First-principles data

r²SCAN gives the (100) surface of perovskite GdTiO$_3$ a surface energy σ of 1.33 J/m2.

r²SCAN predicts that the (010) surface of orthorhombic KH$_4$B$_5$C$_2$O$_8$ (space group #28) has a surface energy σ of 0.01 J/m2.